Simulation summary

tetragonal ThTc2Si2 in I4/mmm, No. 139 / DFT (r2SCAN) / density of states within about 0.2 eV of the Fermi energy: 0.850 states/eV per atom
orthorhombic TiNiSi4 in Amm2, No. 38, at 5 GPa / DFT (PBEsol) (remark: doubtful: the average over energy may be far from the value at the Fermi level itself, and can even change the other way) / density of states within about 0.2 eV of the Fermi energy: 0.561 states/eV per atom
orthorhombic Fe4PtNi3 in Cmmm, No. 65, +2% uniaxial strain along [010] / DFT (PBEsol) / density of states within about 0.2 eV of the Fermi energy: 0.648 states/eV per atom / spin polarisation of the electronic states near the Fermi level: -47.17 % / largest atomic spin magnetic moment: 2.702 Bohr magnetons
LiZnB2 in P-6m2, at 6 GPa / DFT (PBEsol) / density of states within about 0.2 eV of the Fermi energy: 0.144 states/eV per atom